## bare Al(100) surface, recoil ejection of Al from the surface, kick 50° from the outward normal at a random open azimuth to the Al atom, which has 8 Al-Al bonds to the surface and is outermost, 1.27 nm² cell at 0 K
r2SCAN molecular dynamics results
remark: not checked against measurements
outward kinetic energy left to the Al once it has escaped (estimated after a recoil of 7.923 eV): 0.10 eV
outward kinetic energy left to the Al once it has escaped (estimated after a recoil of 8.405 eV): 0.33 eV
outward kinetic energy left to the Al once it has escaped (estimated after a recoil of 9.612 eV): 0.93 eV